At the LAK level, a vanadium-on-Zr substitution in cubic barium zirconate [Pm-3m, No. 221] (1 of 8 replaced) shows a net spin moment of the cell of 1 μB and a largest spin moment on one atom of 1.029 μB.
At the AM05 level, a neutral Te-site vacancy in a sheet of TiSTe (supercell of 36 atoms at an in-plane biaxial strain of +3%, chemical potentials of the pure elements) (remark: doubtful: it includes the strain energy of another functional's geometry) shows a formation energy of 1.6 eV.
At the PBE level, a Ge-on-In substitution in ordered In0.5GaAl0.5O3 [R3, No. 146] (1 of 4 replaced) shows a calculated widest gap near the Fermi level of 2.295 eV and a calculated gap between filled and empty levels of 0.000 eV.
At the PBE+D3(BJ) level, zinc metasilicate [Ibam, No. 72] (remark: doubtful: it includes the strain energy of another functional's geometry) shows a formation energy of -2.1 eV per atom. When ZnSiO3 (phase not stated) is measured, the formation enthalpy is -1260 kJ/mol (298 K).
At the PBE level, the (10-10) surface of HfSi [P63/mmc] (12.9 Å film) shows a mean distance to the nearest neighbour of 2.684 Å, a distance between the film's outermost nuclei of 11.62 Å and a shortest distance between two atoms of 2.660 Å.
At the PBE level, the (010) ordered Zr0.5Ti0.5Si2 surface [Amm2, No. 38] (thickness t = 7.2 Å) shows a density of states within about 0.2 eV of the Fermi level of 0.703 states/eV per atom.
At the PBEsol level, the (001) anatase-type zirconium dioxide surface [I41/amd, No. 141] (thickness t = 10.7 Å) shows an electron affinity of 2.8 eV. Experiment gives ZrO2 (phase not stated) an electron affinity of 2.07 eV.
According to PBEsol, CSi7 [Cm] has a shortest distance between two atoms of 1.910 Å.
At the r2SCAN level, the (100) PdCs2I6 surface [I4/mmm, No. 139] (thickness t = 9.2 Å) shows a mean distance to the nearest neighbour of 2.971 Å, a distance between the film's outermost nuclei of 8.162 Å and a shortest distance between two atoms of 2.652 Å.
According to LDA, an In-on-Mg substitution (4-fold site) in Hf3Mg2O8 [P63mc, No. 186] (1 of 4 replaced) has a calculated widest gap near the Fermi level of 2.769 eV and a calculated gap between filled and empty levels of 0.000 eV.
At the PBEsol level, Na3AsSe3 [P213] shows a formation energy of -0.8 eV per atom.
According to PBE+D3(BJ), a Sb-on-Se substitution in Bi2Te2Se [R-3m, No. 166] (-1% biaxial strain in the (0001) plane (indexed on the ordered cell), 25% Sb doping) has a lattice constant a of 4.255 Å, a mean distance from the doped site to its 6 nearest neighbours of 3.121 Å and a change in volume per atom of -0.185 %.